Calculated properties

| Crystal | Space group | Method | Mean atomic volume [A^3/atom] |
|---|---|---|---|
| RbCrP2SeS6 | C2 | r2SCAN+rVV10 | 24.5 |
| MnWV4 | #10 | DFT-r2SCAN | 13.6 |
| TbNdTl2S4 | #10 | r2SCAN+rVV10 | 26.8 |
| Fr2RbBiBr6 | P21/c | r2SCAN+rVV10 | 42.0 |
| Ba2NiGa7 | P-4m2 | DFT-r2SCAN | 21.5 |
| Y5Ru3 | C2/m | DFT-r2SCAN | 23.8 |
| LaIr2Al2 | I4/mmm | DFT-r2SCAN | 19.1 |
| VTaGe | #62 | DFT-r2SCAN | 15.1 |
| Zr6PtAs2 | P-62m | DFT-r2SCAN | 20.2 |
| YPbF5 | #15 | DFT-r2SCAN | 14.0 |
| Co2GaAl | P4/mmm | DFT-r2SCAN | 11.5 |
| Pd2Ni7La3 | #166 | DFT-r2SCAN | 15.9 |